{"compound": "H2* → 2 H* over hfac-covered Ru(0001) at an hfac density of 1.9 nm⁻²", "system": "1.59 nm² cell, hfac: hexafluoroacetylacetonate", "method": "optB88-vdW//rev-vdW-DF2", "remark": "the same calculation in rev-vdW-DF2 missed its lab check on clean surfaces' barriers; the clean surface's value is doubtful; the clean surface's cell may differ in width", "change in transition-state energy from the clean surface, with both energies relative to the gas [eV]": 0.00}